{"compound": "dimerized Si(100) (2×1) with a monolayer of F, one on each dimer atom", "system": "Si atom (bonded to 3 C and N) of intact adsorbed SiMe3(NMe2), at a coverage of 0.85/nm²", "method": "PBEsol ΔSCF on r2SCAN+rVV10 geometries", "remark": "its lab check passed, but had no case like this", "core-level Si 2p3/2 binding energy (from the vacuum level of the adsorbate-free surface, calibrated to one measured line) [eV]": 107.17, "core-level Si 2p3/2 binding-energy shift (relative to the substrate's own line) [eV]": 1.53}